Relaxed structures from a DFT study of these cases:
- tricarbonyl(trimethylenemethane)ruthenium adsorbed on a full inhibitor layer of diethyl disulfide (bound by Et2S2 → 2 C2H5S*; 2.8 per nm²) on bare TiN(100)
- the reaction Ru(tmm)(CO)3 → Ru(tmm)(CO)2* + CO* (Ru(tmm)(CO)3 = tricarbonyl(trimethylenemethane)ruthenium) at a full inhibitor layer of diethyl disulfide (bound by Et2S2 → 2 C2H5S*; 2.8 per nm²) on bare TiN(100)
- the reaction [C2H5S]* + Ru(tmm)(CO)3 → [C2H5S]Ru(tmm)(CO)2* + CO (Ru(tmm)(CO)3 = tricarbonyl(trimethylenemethane)ruthenium) at a full inhibitor layer of diethyl disulfide (bound by Et2S2 → 2 C2H5S*; 2.8 per nm²) on bare TiN(100)
- tricarbonyl(trimethylenemethane)ruthenium adsorbed on a full inhibitor layer of diethyl disulfide (bound by Et2S2 → 2 C2H5S*; 2.8 per nm²), less one molecule per cell, on bare TiN(100)
- the reaction [C2H5S]* + Ru(tmm)(CO)3 → [C2H5S]Ru(tmm)(CO)2* + CO (Ru(tmm)(CO)3 = tricarbonyl(trimethylenemethane)ruthenium) at a full inhibitor layer of diethyl disulfide (bound by Et2S2 → 2 C2H5S*; 2.8 per nm²), less one molecule per cell, on bare TiN(100)
- the reaction Ru(tmm)(CO)3 → Ru(tmm)(CO)2* + CO* (Ru(tmm)(CO)3 = tricarbonyl(trimethylenemethane)ruthenium) at a full inhibitor layer of diethyl disulfide (bound by Et2S2 → 2 C2H5S*; 2.8 per nm²), less one molecule per cell, on bare TiN(100)

They can include metastable forms and reference structures, such as a clean host or a free molecule. Learned potentials proposed many of the starting structures, and made any amorphous part.

A slab (C27H56N80O3RuS10Ti80), relaxed in r2SCAN+rVV10 with the first 80 atoms held:
257
Lattice="13.3585 0 0 0 13.3585 0 0 0 30" pbc="T T F"
N 0 0 6
N 6.679 0 6
Ti 4.676 0.668 6
Ti 11.355 0.668 6
N 2.672 1.336 6
N 9.351 1.336 6
Ti 0.668 2.004 6
Ti 7.347 2.004 6
N 5.343 2.672 6
N 12.023 2.672 6
Ti 3.34 3.34 6
Ti 10.019 3.34 6
N 1.336 4.008 6
N 8.015 4.008 6
Ti 6.011 4.676 6
Ti 12.691 4.676 6
N 4.008 5.343 6
N 10.687 5.343 6
Ti 2.004 6.011 6
Ti 8.683 6.011 6
N 0 6.679 6
N 6.679 6.679 6
Ti 4.676 7.347 6
Ti 11.355 7.347 6
N 2.672 8.015 6
N 9.351 8.015 6
Ti 0.668 8.683 6
Ti 7.347 8.683 6
N 5.343 9.351 6
N 12.023 9.351 6
Ti 3.34 10.019 6
Ti 10.019 10.019 6
N 1.336 10.687 6
N 8.015 10.687 6
Ti 6.011 11.355 6
Ti 12.691 11.355 6
N 4.008 12.023 6
N 10.687 12.023 6
Ti 2.004 12.691 6
Ti 8.683 12.691 6
Ti 0 0 8.112
Ti 6.679 0 8.112
N 4.676 0.668 8.112
N 11.355 0.668 8.112
Ti 2.672 1.336 8.112
Ti 9.351 1.336 8.112
N 0.668 2.004 8.112
N 7.347 2.004 8.112
Ti 5.343 2.672 8.112
Ti 12.023 2.672 8.112
N 3.34 3.34 8.112
N 10.019 3.34 8.112
Ti 1.336 4.008 8.112
Ti 8.015 4.008 8.112
N 6.011 4.676 8.112
N 12.691 4.676 8.112
Ti 4.008 5.343 8.112
Ti 10.687 5.343 8.112
N 2.004 6.011 8.112
N 8.683 6.011 8.112
Ti 0 6.679 8.112
Ti 6.679 6.679 8.112
N 4.676 7.347 8.112
N 11.355 7.347 8.112
Ti 2.672 8.015 8.112
Ti 9.351 8.015 8.112
N 0.668 8.683 8.112
N 7.347 8.683 8.112
Ti 5.343 9.351 8.112
Ti 12.023 9.351 8.112
N 3.34 10.019 8.112
N 10.019 10.019 8.112
Ti 1.336 10.687 8.112
Ti 8.015 10.687 8.112
N 6.011 11.355 8.112
N 12.691 11.355 8.112
Ti 4.008 12.023 8.112
Ti 10.687 12.023 8.112
N 2.004 12.691 8.112
N 8.683 12.691 8.112
Ti 4.652 0.674 10.213
Ti 7.377 1.977 10.214
N 5.345 2.688 10.244
N 12.028 2.662 10.205
Ti 10.021 3.288 10.239
Ti 3.298 3.387 10.213
Ti 12.738 4.648 10.231
Ti 6.049 4.715 10.229
N 4.021 5.356 10.25
Ti 2.005 6.014 10.24
Ti 8.663 6.018 10.237
Ti 4.674 7.34 10.221
Ti 11.338 7.352 10.238
Ti 7.379 8.616 10.226
Ti 0.653 8.688 10.249
N 5.341 9.353 10.236
Ti 10.023 10.003 10.216
Ti 3.29 10.052 10.23
N 8.012 10.684 10.231
Ti 5.997 11.377 10.183
Ti 2.006 12.685 10.236
Ti 8.69 12.736 10.219
N 6.666 0.003 10.251
Ti 11.359 0.669 10.251
N 9.361 1.328 10.291
N 2.667 1.35 10.254
Ti 0.666 2.009 10.257
N 1.338 4.012 10.272
N 8.025 3.996 10.251
N 10.69 5.327 10.257
N 6.68 6.68 10.296
N 13.356 6.676 10.27
N 2.666 8.027 10.262
N 9.354 8.003 10.286
N 12.014 9.343 10.26
N 1.325 10.69 10.29
Ti 12.704 11.336 10.251
N 4.005 12.034 10.256
N 10.687 12.019 10.257
N 0.002 13.351 10.275
Ti 5.341 2.681 12.209
Ti 10.68 5.338 12.224
Ti 5.341 9.353 12.198
Ti 8.008 10.684 12.192
N 6.033 11.307 12.209
N 4.646 0.749 12.272
N 11.386 0.653 12.29
N 7.309 1.946 12.27
N 0.67 1.991 12.311
Ti 12.039 2.641 12.313
N 10.048 3.333 12.295
N 3.37 3.399 12.251
N 6.064 4.637 12.305
N 12.684 4.65 12.264
N 2.053 6.023 12.327
N 8.709 5.953 12.321
N 11.35 7.271 12.322
N 4.671 7.42 12.272
N 0.61 8.675 12.308
N 7.33 8.718 12.319
N 3.375 10.079 12.303
N 9.959 10.052 12.255
N 12.653 11.317 12.333
N 2.063 12.715 12.286
N 8.609 12.679 12.283
Ti 6.636 13.339 12.347
Ti 2.645 1.41 12.351
Ti 8.04 3.938 12.358
Ti 4.03 5.399 12.356
Ti 0.026 6.605 12.373
Ti 2.626 8.072 12.366
Ti 11.991 9.337 12.361
Ti 4.037 12.07 12.358
Ti 10.674 12.078 12.359
Ti 0.043 13.285 12.376
Ti 9.339 1.308 12.679
Ti 6.675 6.65 12.662
Ti 9.36 8.024 12.671
Ti 1.364 10.684 12.705
Ti 1.356 4.024 12.75
C 12.072 2.481 14.463
S 5.468 12.396 14.514
S 2.532 2.743 14.592
S 8.244 2.757 14.579
S 0.314 5.324 14.641
S 4.937 6.11 14.579
S 1.955 9.014 14.594
S 10.791 9.13 14.553
S 0.939 12.308 14.617
S 10.24 13.161 14.59
S 8.112 7.184 14.675
H 6.724 9.143 14.843
H 8.509 11.508 14.827
H 4.109 10.037 14.852
H 6.212 4.134 15.021
H 4.607 1.179 15.197
H 10.216 3.964 15.283
H 11.279 6.916 15.348
H 12.214 11.3 15.267
C 8.852 12.348 15.44
H 2.078 6.703 15.504
C 7.449 8.672 15.515
C 3.462 9.458 15.518
H 8.033 13.063 15.481
O 12.099 2.308 15.587
H 4.546 3.992 15.567
C 5.417 4.651 15.561
H 8.299 9.352 15.611
C 4.84 0.251 15.722
C 11.508 7.92 15.713
H 12.593 8.042 15.674
H 3.961 8.511 15.739
C 9.273 3.685 15.763
C 13.127 11.569 15.799
H 2.319 5.003 15.877
C 1.581 5.806 15.869
H 1.197 1.347 16.028
H 8.736 4.615 15.96
C 1.63 2.343 16.13
H 3.896 13.207 16.099
H 0.82 3.066 16.21
H 0.229 10.647 16.165
H 6.718 1.006 16.485
H 12.369 0.092 16.599
H 2.651 11.173 16.552
H 9.948 1.929 16.837
H 5.946 7.759 16.777
C 3.179 10.245 16.783
H 10.029 11.125 16.778
C 9.227 11.865 16.827
C 5.827 0.493 16.852
C 6.818 8.405 16.867
C 12.802 12.511 16.941
C 9.496 2.9 17.044
C 5.857 4.967 16.979
H 6.764 5.573 16.993
H 9.888 8.03 17.143
C 10.975 8.126 17.12
C 0.99 6.027 17.249
H 3.353 1.721 17.299
C 2.534 2.436 17.347
H 0.299 6.871 17.26
H 6.497 9.355 17.305
H 4.117 10.51 17.279
H 8.362 11.398 17.307
H 6.127 12.914 17.325
H 0.409 12.811 17.44
H 2.96 3.436 17.453
H 6.065 4.031 17.508
H 5.081 5.502 17.531
H 11.24 9.116 17.5
H 2.574 9.665 17.481
H 9.555 12.697 17.455
H 5.375 1.12 17.625
H 8.546 2.73 17.555
H 0.455 5.143 17.603
H 7.525 7.936 17.555
H 12.08 12.044 17.611
H 10.156 3.45 17.72
H 11.396 7.382 17.801
H 1.789 6.25 17.962
H 1.954 2.216 18.248
C 2.313 12.593 19.119
O 3.452 12.759 19.083
H 12.654 1.591 19.326
O 0.517 9.308 19.343
C 0.505 10.458 19.314
Ru 0.463 12.346 19.373
H 11.049 13.052 19.6
C 13.317 1.081 20.018
C 11.761 12.591 20.276
H 0.801 1.655 20.384
C 12.797 0.033 20.832
H 11.41 11.728 20.827
C 0.463 12.622 21.502
H 1.334 13.142 21.882
H 0.164 11.746 22.065

A slab (C20H50N80S10Ti80), relaxed in r2SCAN+rVV10 with the first 80 atoms held:
240
Lattice="13.3585 0 0 0 13.3585 0 0 0 25" pbc="T T F"
N 0 0 6
N 6.679 0 6
Ti 4.676 0.668 6
Ti 11.355 0.668 6
N 2.672 1.336 6
N 9.351 1.336 6
Ti 0.668 2.004 6
Ti 7.347 2.004 6
N 5.343 2.672 6
N 12.023 2.672 6
Ti 3.34 3.34 6
Ti 10.019 3.34 6
N 1.336 4.008 6
N 8.015 4.008 6
Ti 6.011 4.676 6
Ti 12.691 4.676 6
N 4.008 5.343 6
N 10.687 5.343 6
Ti 2.004 6.011 6
Ti 8.683 6.011 6
N 0 6.679 6
N 6.679 6.679 6
Ti 4.676 7.347 6
Ti 11.355 7.347 6
N 2.672 8.015 6
N 9.351 8.015 6
Ti 0.668 8.683 6
Ti 7.347 8.683 6
N 5.343 9.351 6
N 12.023 9.351 6
Ti 3.34 10.019 6
Ti 10.019 10.019 6
N 1.336 10.687 6
N 8.015 10.687 6
Ti 6.011 11.355 6
Ti 12.691 11.355 6
N 4.008 12.023 6
N 10.687 12.023 6
Ti 2.004 12.691 6
Ti 8.683 12.691 6
Ti 0 0 8.112
Ti 6.679 0 8.112
N 4.676 0.668 8.112
N 11.355 0.668 8.112
Ti 2.672 1.336 8.112
Ti 9.351 1.336 8.112
N 0.668 2.004 8.112
N 7.347 2.004 8.112
Ti 5.343 2.672 8.112
Ti 12.023 2.672 8.112
N 3.34 3.34 8.112
N 10.019 3.34 8.112
Ti 1.336 4.008 8.112
Ti 8.015 4.008 8.112
N 6.011 4.676 8.112
N 12.691 4.676 8.112
Ti 4.008 5.343 8.112
Ti 10.687 5.343 8.112
N 2.004 6.011 8.112
N 8.683 6.011 8.112
Ti 0 6.679 8.112
Ti 6.679 6.679 8.112
N 4.676 7.347 8.112
N 11.355 7.347 8.112
Ti 2.672 8.015 8.112
Ti 9.351 8.015 8.112
N 0.668 8.683 8.112
N 7.347 8.683 8.112
Ti 5.343 9.351 8.112
Ti 12.023 9.351 8.112
N 3.34 10.019 8.112
N 10.019 10.019 8.112
Ti 1.336 10.687 8.112
Ti 8.015 10.687 8.112
N 6.011 11.355 8.112
N 12.691 11.355 8.112
Ti 4.008 12.023 8.112
Ti 10.687 12.023 8.112
N 2.004 12.691 8.112
N 8.683 12.691 8.112
Ti 11.346 0.642 10.219
Ti 4.644 0.676 10.218
Ti 0.694 1.999 10.224
Ti 7.373 1.972 10.219
N 5.345 2.687 10.246
N 12.029 2.662 10.228
Ti 9.991 3.295 10.207
Ti 3.301 3.392 10.221
Ti 6.055 4.713 10.229
Ti 12.751 4.675 10.203
N 10.69 5.329 10.248
N 4.025 5.354 10.25
Ti 2.011 6.014 10.238
Ti 8.663 6.02 10.237
Ti 4.675 7.34 10.225
Ti 11.332 7.357 10.235
Ti 7.378 8.618 10.227
Ti 0.654 8.684 10.248
N 5.342 9.352 10.239
Ti 10.022 10.013 10.215
Ti 3.292 10.051 10.231
N 8.011 10.685 10.234
Ti 5.999 11.377 10.187
Ti 2.006 12.682 10.239
Ti 8.684 12.738 10.223
N 6.662 0.004 10.254
N 9.357 1.327 10.283
N 2.67 1.351 10.257
N 1.341 4.013 10.271
N 8.021 3.995 10.252
N -0.001 6.682 10.268
N 6.68 6.68 10.298
N 2.669 8.027 10.263
N 9.353 8.007 10.286
N 12.013 9.344 10.26
N 1.326 10.686 10.29
Ti 12.708 11.334 10.253
N 4.006 12.033 10.26
N 10.684 12.017 10.262
N 0.003 13.348 10.269
Ti 12.038 2.646 12.197
Ti 5.342 2.682 12.209
N 12.673 4.632 12.248
Ti 10.689 5.335 12.21
Ti 5.345 9.351 12.203
Ti 8.008 10.686 12.195
N 6.034 11.307 12.218
N 4.637 0.75 12.277
N 11.394 0.685 12.275
N 0.626 1.999 12.303
N 7.307 1.954 12.3
N 10.079 3.316 12.274
N 3.374 3.396 12.28
N 6.073 4.635 12.299
N 8.717 5.948 12.313
N 2.052 6.026 12.326
N 11.348 7.271 12.318
N 4.676 7.413 12.291
N 0.609 8.672 12.313
N 7.331 8.721 12.324
N 3.376 10.077 12.307
N 9.96 10.059 12.253
N 12.646 11.317 12.328
N 2.059 12.716 12.287
N 8.614 12.682 12.301
Ti 6.639 13.343 12.348
Ti 2.643 1.412 12.354
Ti 8.041 3.936 12.355
Ti 4.02 5.394 12.355
Ti 0.028 6.624 12.358
Ti 2.636 8.063 12.366
Ti 11.984 9.341 12.36
Ti 4.037 12.069 12.36
Ti 10.667 12.076 12.362
Ti 0.036 13.286 12.365
Ti 9.349 1.324 12.676
Ti 1.336 4.022 12.712
Ti 6.673 6.633 12.657
Ti 9.355 8.024 12.661
Ti 1.363 10.671 12.705
S 10.765 9.13 14.546
S 5.465 12.44 14.522
S 2.304 2.685 14.595
S 8.452 2.833 14.603
S 0.258 5.312 14.602
S 4.926 6.005 14.596
S 1.967 8.98 14.6
S 0.934 12.252 14.606
S 10.322 13.275 14.58
S 8.122 7.148 14.654
H 10.689 3.704 14.821
H 5.929 3.838 14.796
H 6.681 9.06 14.928
H 4.117 10.014 14.873
H 8.429 11.835 14.936
H 4.535 1.237 15.031
H 11.307 6.908 15.271
H 12.191 11.346 15.336
H 0.506 1.328 15.447
C 9.816 3.667 15.485
C 5.369 4.476 15.488
H 2.1 6.569 15.498
C 3.46 9.445 15.538
C 4.75 0.345 15.621
C 7.434 8.583 15.564
C 8.948 12.575 15.554
H 8.24 0.027 15.733
H 4.426 3.974 15.718
H 9.492 4.697 15.657
C 11.481 7.903 15.684
H 12.561 8.068 15.683
H 8.261 9.288 15.682
C 1.022 2.218 15.809
H 0.307 3.043 15.838
H 3.959 8.505 15.788
C 13.155 11.507 15.82
H 2.16 4.87 15.949
C 1.503 5.738 15.871
H 3.785 13.308 15.948
H 0.216 10.527 16.063
H 6.555 1.179 16.473
H 7.131 5.205 16.515
H 2.661 11.196 16.519
H 10.524 1.963 16.611
C 6.191 4.702 16.744
H 10.128 11.149 16.669
C 5.639 0.685 16.803
C 10.171 2.98 16.792
H 5.974 7.555 16.784
C 3.155 10.26 16.783
H 12.535 13.318 16.833
C 6.837 8.209 16.908
C 9.416 11.955 16.857
H 9.819 7.877 17.066
C 10.899 8.026 17.081
C 13.015 12.365 17.064
H 2.336 1.149 17.163
C 1.636 1.986 17.179
H 6.422 3.737 17.203
C 0.875 6.066 17.214
H 0.289 6.984 17.168
H 10.961 3.536 17.304
H 4.085 10.502 17.304
H 6.515 9.113 17.431
H 8.56 11.536 17.394
H 5.911 13.15 17.369
H 5.114 1.369 17.477
H 2.174 2.871 17.523
H 9.303 2.932 17.453
H 5.647 5.305 17.473
H 7.565 7.694 17.538
H 11.101 9.01 17.509
H 2.51 9.707 17.469
H 0.63 12.567 17.515
H 9.891 12.698 17.499
H 0.222 5.26 17.557
H 11.333 7.271 17.741
H 12.398 11.85 17.805
H 0.855 1.758 17.909
H 1.659 6.209 17.963

A slab (C27H56N80O3RuS10Ti80), relaxed in r2SCAN+rVV10 with the first 80 atoms held:
257
Lattice="13.3585 0 0 0 13.3585 0 0 0 30" pbc="T T F"
N 0 0 6
N 6.679 0 6
Ti 4.676 0.668 6
Ti 11.355 0.668 6
N 2.672 1.336 6
N 9.351 1.336 6
Ti 0.668 2.004 6
Ti 7.347 2.004 6
N 5.343 2.672 6
N 12.023 2.672 6
Ti 3.34 3.34 6
Ti 10.019 3.34 6
N 1.336 4.008 6
N 8.015 4.008 6
Ti 6.011 4.676 6
Ti 12.691 4.676 6
N 4.008 5.343 6
N 10.687 5.343 6
Ti 2.004 6.011 6
Ti 8.683 6.011 6
N 0 6.679 6
N 6.679 6.679 6
Ti 4.676 7.347 6
Ti 11.355 7.347 6
N 2.672 8.015 6
N 9.351 8.015 6
Ti 0.668 8.683 6
Ti 7.347 8.683 6
N 5.343 9.351 6
N 12.023 9.351 6
Ti 3.34 10.019 6
Ti 10.019 10.019 6
N 1.336 10.687 6
N 8.015 10.687 6
Ti 6.011 11.355 6
Ti 12.691 11.355 6
N 4.008 12.023 6
N 10.687 12.023 6
Ti 2.004 12.691 6
Ti 8.683 12.691 6
Ti 0 0 8.112
Ti 6.679 0 8.112
N 4.676 0.668 8.112
N 11.355 0.668 8.112
Ti 2.672 1.336 8.112
Ti 9.351 1.336 8.112
N 0.668 2.004 8.112
N 7.347 2.004 8.112
Ti 5.343 2.672 8.112
Ti 12.023 2.672 8.112
N 3.34 3.34 8.112
N 10.019 3.34 8.112
Ti 1.336 4.008 8.112
Ti 8.015 4.008 8.112
N 6.011 4.676 8.112
N 12.691 4.676 8.112
Ti 4.008 5.343 8.112
Ti 10.687 5.343 8.112
N 2.004 6.011 8.112
N 8.683 6.011 8.112
Ti 0 6.679 8.112
Ti 6.679 6.679 8.112
N 4.676 7.347 8.112
N 11.355 7.347 8.112
Ti 2.672 8.015 8.112
Ti 9.351 8.015 8.112
N 0.668 8.683 8.112
N 7.347 8.683 8.112
Ti 5.343 9.351 8.112
Ti 12.023 9.351 8.112
N 3.34 10.019 8.112
N 10.019 10.019 8.112
Ti 1.336 10.687 8.112
Ti 8.015 10.687 8.112
N 6.011 11.355 8.112
N 12.691 11.355 8.112
Ti 4.008 12.023 8.112
Ti 10.687 12.023 8.112
N 2.004 12.691 8.112
N 8.683 12.691 8.112
Ti 11.348 0.64 10.22
Ti 4.648 0.7 10.236
Ti 0.694 2 10.229
N 12.027 2.657 10.223
Ti 9.986 3.287 10.207
Ti 3.322 3.396 10.244
Ti 6.036 4.682 10.248
Ti 12.747 4.67 10.195
N 10.691 5.327 10.238
Ti 2.015 6.007 10.237
Ti 8.676 6.018 10.229
Ti 4.669 7.328 10.226
Ti 11.332 7.359 10.222
Ti 7.385 8.64 10.211
Ti 0.656 8.685 10.24
N 5.339 9.351 10.237
Ti 3.293 10.043 10.232
Ti 10.024 10.01 10.212
N 8.011 10.694 10.223
Ti 12.709 11.332 10.249
Ti 5.99 11.384 10.189
Ti 2.01 12.679 10.24
Ti 8.681 12.741 10.22
N 6.659 0.009 10.264
N 9.352 1.324 10.284
N 2.669 1.355 10.266
Ti 7.36 1.982 10.251
N 5.346 2.687 10.26
N 1.343 4.009 10.27
N 8.018 3.998 10.263
N 4.024 5.353 10.268
N 0.001 6.679 10.263
N 6.683 6.677 10.283
N 2.668 8.024 10.278
N 9.355 8.007 10.273
N 12.015 9.344 10.255
N 1.327 10.685 10.291
N 4.005 12.037 10.262
N 10.684 12.015 10.254
N 0.004 13.346 10.27
Ti 12.025 2.641 12.192
N 12.667 4.625 12.216
Ti 10.689 5.346 12.199
Ti 5.344 9.356 12.202
Ti 8.009 10.691 12.184
N 6.034 11.314 12.218
N 4.633 0.738 12.287
N 11.394 0.68 12.288
N 0.615 1.995 12.294
Ti 5.351 2.702 12.307
N 10.061 3.307 12.272
N 3.361 3.401 12.299
Ti 8.068 3.934 12.346
N 6.063 4.673 12.339
N 2.028 6.019 12.3
N 8.735 5.966 12.306
Ti 0.016 6.634 12.35
N 11.346 7.274 12.303
N 4.687 7.404 12.3
N 0.6 8.662 12.28
N 7.349 8.74 12.26
N 3.377 10.068 12.319
N 9.964 10.051 12.25
N 12.646 11.31 12.326
Ti 10.688 12.064 12.347
N 2.057 12.712 12.291
N 8.613 12.679 12.286
Ti 6.624 13.349 12.348
Ti 2.642 1.413 12.358
N 7.335 1.966 12.36
Ti 6.728 6.66 12.423
Ti 2.656 8.046 12.399
Ti 11.967 9.33 12.356
Ti 4.025 12.054 12.377
Ti 0.036 13.286 12.367
Ti 4.024 5.397 12.459
Ti 9.345 1.274 12.672
Ti 1.321 4.03 12.702
Ti 9.341 8.016 12.675
Ti 1.345 10.664 12.694
O 5.362 2.72 14.501
H 11.114 3.461 14.534
S 0.093 5.319 14.542
S 10.726 9.104 14.541
S 2.195 2.687 14.611
S 7.89 7.223 14.599
H 6.22 8.949 14.648
S 1.803 8.963 14.564
S 0.925 12.229 14.614
S 5.344 12.296 14.557
S 10.295 13.136 14.579
S 4.39 6.194 14.747
H 8.646 11.403 14.689
S 8.814 2.87 14.766
H 7.825 9.565 15.074
C 7.115 8.753 15.25
H 3.742 0.58 15.325
H 0.318 1.339 15.301
H 11.534 6.987 15.322
H 12.147 11.359 15.271
C 6.076 2.731 15.429
C 10.451 3.341 15.401
H 3.585 10.335 15.424
C 8.962 12.189 15.384
H 8.107 12.85 15.521
H 3.878 8.602 15.645
C 0.816 2.22 15.712
H 0.111 3.052 15.7
H 9.917 5.415 15.676
C 3.131 9.394 15.738
C 4.539 0.007 15.802
H 1.517 6.772 15.799
C 11.428 7.969 15.781
C 13.104 11.47 15.779
H 10.818 2.485 15.973
H 3.598 4.315 16.043
H 1.938 5.074 15.97
C 1.112 5.776 15.98
H 12.439 8.332 15.99
H 0.126 10.468 15.986
H 5.295 0.712 16.137
C 10.437 4.616 16.21
C 4.309 5.123 16.216
H 5.279 4.651 16.312
H 11.46 4.935 16.391
H 10.191 10.81 16.478
C 6.72 8.704 16.709
C 9.425 11.556 16.683
H 3.103 12.035 16.719
Ru 7.357 2.848 16.754
H 9.565 7.576 16.806
H 5.995 7.912 16.883
H 12.503 13.248 16.854
C 10.576 7.912 17.039
H 6.262 9.661 16.978
C 4.01 12.575 16.986
H 1.993 1.097 17.137
C 1.329 1.961 17.118
C 7.395 4.707 17.068
C 12.958 12.276 17.055
H 9.938 4.471 17.166
C 2.606 9.457 17.164
H 8.587 11.062 17.183
C 0.377 5.699 17.307
H 1.902 10.279 17.302
H 4.748 11.855 17.348
H 8.524 0.339 17.385
H 12.903 6.4 17.356
H 3.141 6.534 17.394
H 2.092 8.531 17.432
H 7.579 8.533 17.359
H 9.848 12.292 17.366
H 6.705 0.117 17.514
H 1.879 2.825 17.499
H 13.35 4.695 17.498
O 7.408 5.766 17.518
C 4.016 5.893 17.492
H 10.513 8.888 17.523
H 0.565 12.441 17.538
C 7.564 0.771 17.609
H 0.495 1.761 17.798
H 4.859 6.522 17.777
H 10.999 7.208 17.76
H 12.312 11.743 17.758
H 3.77 13.251 17.812
H 3.433 9.599 17.864
H 1.066 5.944 18.12
H 9.669 2.18 18.338
H 3.837 5.191 18.313
H 5.382 1.971 18.548
C 7.545 1.829 18.562
C 8.715 2.647 18.554
C 6.302 2.53 18.668
H 8.746 3.524 19.19
H 6.244 3.409 19.3
O 13.292 9.159 21.71
C 0.496 9.654 22.55
